Computed values

crystal & symmetry & functional & bulk modulus B$_{0}$ [GPa] & measured \\
\hline
La2Ir5B4 & Fmmm & r²SCAN & 218 & - \\
monoclinic Co$_{5}$Mn$_{24}$ & C2 & r²SCAN & 83 & - \\
BaCrN2 & Cmce & r²SCAN & 89 & - \\
Be2PN3 & Cmc21 & r2SCAN+rVV10 & 234 & - \\
scheelite-type ReKO$_{4}$ & - & r²SCAN & 25 & bulk modulus 18 GPa \\
AlTaO4 & C2/m & r²SCAN & 202 & - \\
monoclinic Al$_{3}$AsSe$_{3}$ & Cm & r2SCAN+rVV10 & 47 & - \\
La3NiAlS7 & P63 & r²SCAN & 59 & - \\
cubic Hf$_{4}$AlN$_{3}$ & Pm$\bar{3}$m & r²SCAN & 194 & - \\
rhombohedral BiLaO$_{3}$ & R3c & r²SCAN & 45 & - \\
orthorhombic Li$_{2}$Cs$_{3}$Cl$_{5}$ & Imm2 & r2SCAN+rVV10 & 22 & - \\
orthorhombic AlSiS & Cmcm & r²SCAN & 20 & - \\
hexagonal Fe$_{3}$Ta$_{2}$Ge & P6$_{3}$/mmc & r²SCAN & 191 & - \\
orthorhombic SrH$_{2}$Cl$_{4}$ & Fddd & r2SCAN+rVV10 & 26 & - \\
trigonal Zr$_{2}$MgH$_{6}$ & P$\bar{3}$m1 & r²SCAN & 109 & - \\
orthorhombic CaBa$_{2}$O$_{3}$ & Fddd & r²SCAN & 81 & - \\
monoclinic VNbSi$_{4}$ & P2 & r²SCAN & 184 & - \\
xanthiosite (Ni$_{3}$As$_{2}$O$_{8}$) & - & r2SCAN+U & 135 & - \\
Sc5Bi4Se & I4/mmm & r²SCAN & 66 & - \\
trigonal AlZnGdGe$_{2}$ & P3m1 & PBEsol & 77 & - \\
rhombohedral InZnAsSe & R3m & r2SCAN+rVV10 & 61 & - \\
orthorhombic LiRbCl$_{2}$ & Cmcm & r2SCAN+rVV10 & 22 & - \\
tetragonal Mn$_{4}$YBaP$_{4}$ & P4/mmm & r²SCAN & 62 & - \\
orthorhombic Mn$_{2}$BaO$_{4}$ & Pbcm & r2SCAN+U & 82 & - \\